Calculated properties

At the r2SCAN meta-GGA level, RbHo2Cu3S5 (Cmcm) shows a single-axis rms displacement u_rms (Rb, 0 K) of 0.050 Å, a single-axis rms displacement u_rms (Ho, 0 K) of 0.034 Å, a single-axis rms displacement u_rms (Cu, 0 K) of 0.057 Å and a single-axis rms displacement u_rms (S, 0 K) of 0.050 Å.
According to HSE06 + spin-orbit coupling, Rh1 Sn1 Te1 (P21/c) has an intrinsic σ/τ along the most conductive axis at room temperature of 0.00018 ×10¹⁸ per Ω m s, an intrinsic σ/τ along the most conductive axis at 600 K of 0.073 ×10¹⁸ per Ω m s, an intrinsic σ/τ along the most conductive axis at 900 K of 0.74 ×10¹⁸ per Ω m s, an intrinsic conductivity per relaxation time σ/τ at room temperature along the second most conductive axis of 7.9e-05 ×10¹⁸ per Ω m s, an intrinsic conductivity per relaxation time σ/τ at 600 K along the second most conductive axis of 0.046 ×10¹⁸ per Ω m s and an intrinsic conductivity per relaxation time σ/τ at 900 K along the second most conductive axis of 0.61 ×10¹⁸ per Ω m s.
At the r2SCAN meta-GGA level, KGa3 (I-4m2) shows a single-crystal elastic constant C11 of 90.5 GPa, a single-crystal elastic constant C12 of 7.8 GPa, a single-crystal elastic constant C13 of 17.2 GPa, a single-crystal elastic constant C33 of 91.0 GPa, a single-crystal elastic constant C44 of 26.0 GPa and a single-crystal elastic constant C66 of 10.9 GPa.
At the r2SCAN+rVV10 level, Al1 Ca2 F9 Pb1 (P-1) (for T = 300 K) shows a size of cubic forces relative to harmonic forces in per cent for classical thermal motion of 17, a 4ph percentage of the scattering rate of heat-carrying modes of 11 and a percentage of κ_lat carried by phonon coherences of 37.
At the r2SCAN meta-GGA level, Fe2VGa (Fm-3m) shows a single-axis rms displacement u_rms (Fe, 0 K) of 0.039 Å, a single-axis rms displacement u_rms (V, 0 K) of 0.040 Å and a single-axis rms displacement u_rms (Ga, 0 K) of 0.038 Å.
At the r2SCAN+rVV10 and r2SCAN level, BaAg2SiTe3Se (Cm) shows an average electronic dielectric constant of 7.87.
According to r2SCAN+U, B1 O3 Ti1 (C2/c) has a percent change in lattice parameter a per 1% change in volume of 0.22, a percentage b-axis strain at 1% volumetric strain of 0.23 and a percent change in lattice parameter c per 1% change in volume of 0.50.
According to r2SCAN + spin-orbit coupling, Ba2 Bi1 Ca2 O1 Sb1 (I4mm) (remark: The undoped crystal's own electrons and holes change the coefficient by 10 μV/K or more up to 10¹⁹ per cm³ at 600 K and up to 10¹⁹ at 900 K, and the second set's often at heavier doping and lower temperature too. Those values hang on the gap, and on giving electrons and holes the same relaxation time. r2SCAN usually makes a gap too narrow. HSE06 gives these bands a gap of 0.39 eV) has a conductivity-to-relaxation-time ratio (undoped, a direction, 300 K) of 0.015 ×10¹⁸ per Ω m s, a conductivity-to-relaxation-time ratio (undoped, a direction, 600 K) of 0.41 ×10¹⁸ per Ω m s, a conductivity-to-relaxation-time ratio (undoped, a direction, 900 K) of 1.5 ×10¹⁸ per Ω m s, an intrinsic c-axis conductivity per unit relaxation time (σ_c/τ) at room temperature of 0.00097 ×10¹⁸ per Ω m s, an intrinsic c-axis conductivity per unit relaxation time (σ_c/τ) at T = 600 K of 0.027 ×10¹⁸ per Ω m s and an intrinsic c-axis conductivity per unit relaxation time (σ_c/τ) at T = 900 K of 0.094 ×10¹⁸ per Ω m s.
At the r2SCAN meta-GGA level, Ga1 Mo4 Se8 (F-43m) shows a formation energy of -0.70 eV atom⁻¹.
According to r2SCAN meta-GGA, double perovskite LiNd2IrO6 has an average vibrational frequency of the lithium atoms of 342 cm⁻¹, an average vibrational frequency of the neodymium atoms of 130 cm⁻¹, an average vibrational frequency of the iridium atoms of 195 cm⁻¹ and an average vibrational frequency of the oxygen atoms of 417 cm⁻¹.
According to r2SCAN meta-GGA, N1 Rh2 Zr4 (Fd-3m) (remark: has imaginary modes; without LO-TO splitting) has a top zone-centre optical mode of 478 cm⁻¹.
According to HSE06 hybrid DFT, SrBr2·6H2O (P321) has an electronic contribution to the dielectric constant of 2.45, a refractive index n of 1.57, a double refraction of 0.049, an optical reflectivity at photon energies below E_g of 0.049 and an electronic part of the polarisability (α_el) of 18.2 Å³ per formula unit. Measurements on SrBr2·6H2O (P321) find a refractive index of 1.557 (single crystal, at 589 nm, in the basal plane).